Q: What does anisotropic Eliashberg theory in r2SCAN give for CrB-type YGe (spin-orbit: if heavy)?
A: The anisotropic Eliashberg Tc (r2SCAN, with any spin-orbit correction) is 0.0 K.

Task: estimate the anisotropic Eliashberg theory in r2SCAN result for LiMgB3 (space group R-3m) (spin-orbit: if heavy).
Answer: anisotropic Eliashberg Tc (r2SCAN, with any spin-orbit correction) 37.6 K

Q: What does anisotropic Eliashberg theory in r2SCAN give for omega-phase Zr?
A: The anisotropic Eliashberg Tc (r2SCAN, with any spin-orbit correction) is 2.1 K.

Q: What does anisotropic Eliashberg theory in r2SCAN give for BaSi2 (space group I4_1/amd) (spin-orbit: if heavy)?
A: The anisotropic Eliashberg Tc (r2SCAN, with any spin-orbit correction) is 0.9 K.

Q: What does anisotropic Eliashberg theory in r2SCAN give for Ba3Al3Ge2Si (space group P-62m) (spin-orbit: if heavy)?
A: The anisotropic Eliashberg Tc (r2SCAN, with any spin-orbit correction) is 8.8 K.

Q: What does anisotropic Eliashberg theory in r2SCAN give for Ga3Al4 (space group R-3m) (spin-orbit: if heavy)?
A: The anisotropic Eliashberg Tc (r2SCAN, with any spin-orbit correction) is 3.6 K.

Q: What does anisotropic Eliashberg theory in r2SCAN give for ScTiNi2 (space group P4/mmm) (spin-orbit: if heavy)?
A: The anisotropic Eliashberg Tc (r2SCAN, with any spin-orbit correction) is 4.1 K.

Task: estimate the anisotropic Eliashberg theory in r2SCAN result for ScAsS (space group P3m1) (spin-orbit: if heavy).
Answer: anisotropic Eliashberg Tc (r2SCAN, with any spin-orbit correction) 0.0 K